Formula; System; Method; Sb–N distance (center to ligand) [Å]; Narrowest N–Sb–N angle [deg]; Widest angle at antimony between two Sb–N bonds [deg]
gaseous Sb(NCO)3⁺; doublet, cation of: tris(isocyanato)antimony; ωB97X-D3(BJ); 1.945; 101; 102